Simulation summary

When tetragonal ZrO2 is calculated with optB88-vdW, the CBM effective mass is 0.83 m_e.